MgTiN2 (space group I41/amd) by r²SCAN -> formation energy -1.54 eV/atom
Cs2K4Pd3C6 (space group C2221, #20) by r²SCAN -> formation energy -0.04 eV/atom
Tl2SiO3 (space group Cmc21, #36) by r²SCAN -> formation energy -1.91 eV/atom [measured: Tl2SiO3 (phase not stated): formation enthalpy -265 kcal/mol (298 K)]
NaCu3Re6Te3S8 (space group R-3c, #167) by r²SCAN -> formation energy -0.44 eV/atom
SrCuPF (space group P4/mmm, #123) by r²SCAN+rVV10 -> formation energy -2.03 eV/atom
PbLaGaTiO6 (space group R3, #146) by r²SCANh -> formation energy -2.76 eV/atom
Cu2AgP6 (space group P21/c, #14) by r²SCAN -> formation energy -0.12 eV/atom
Be2As2O7 (space group Pmn21) by HSE -> formation energy -1.82 eV/atom
In4S5 (space group R-3m, #166) by r²SCAN+rVV10 -> formation energy -0.67 eV/atom
PbBi4Nb2O11Te (space group Pmc21, #26) by r²SCAN -> formation energy -1.84 eV/atom
CaAgI3 (space group R-3, #148) by r²SCAN -> formation energy -1.20 eV/atom
m-tantalum trisulfide by vdW-DF3-opt2 -> formation energy -0.92 eV/atom
La4Ge3 (space group I-43d, #220) by HSE -> formation energy -0.96 eV/atom
InZrSe2S (space group P-3m1) by r²SCAN+D3 -> formation energy -1.22 eV/atom
CaPbS2 (space group I41/amd, #141) by r²SCAN -> formation energy -1.55 eV/atom
LiNbN2 (space group I41/amd, #141) by r²SCAN -> formation energy -1.13 eV/atom
CdAl3As3Se (space group R3m, #160) by r²SCAN -> formation energy -0.60 eV/atom
Li3Cu2O4 (space group C2/m, #12) by r²SCAN -> formation energy -1.43 eV/atom
HfAl4C4 (space group R3m, #160) by r²SCAN -> formation energy -0.31 eV/atom
Ti2Nb5B (space group Cmcm) by GGA-PBEsol -> formation energy -0.18 eV/atom
Nd2Cd6S9 (space group P-31m) by r²SCAN -> formation energy -1.23 eV/atom
defect chalcopyrite HgAl2Te4 by HSEsol -> formation energy -0.50 eV/atom
BNH (space group C2/m, #12) by r²SCAN+rVV10 -> formation energy -0.85 eV/atom
bismuth phosphide (space group C2/m, #12) by GGA-PBEsol -> formation energy 0.07 eV/atom
In4Te7Se3 (space group P2/m, #10) by r²SCAN+rVV10 -> formation energy -0.38 eV/atom
HfNbC (space group Pmn21, #31) by r²SCAN -> formation energy -0.63 eV/atom
anatase (titania) by r²SCANh -> formation energy -3.37 eV/atom [measured: formation enthalpy -939.7 kJ/mol, or -3.246 eV/atom (anatase, 298 K)]
PbHfV2O8 (space group I-4, #82) by r²SCAN+U -> formation energy -2.54 eV/atom
Rb3Ag (space group C2/m, #12) by r²SCAN -> formation energy 0.04 eV/atom
Hf3CoRh2Bi3 (space group I-4m2, #119) by r²SCAN -> formation energy -0.59 eV/atom
Fe2AlSb3O12 (space group Cmmm, #65) by r²SCAN+U -> formation energy -1.92 eV/atom
Zn4Se3S (space group P-43m, #215) by r²SCAN+rVV10 -> formation energy -0.86 eV/atom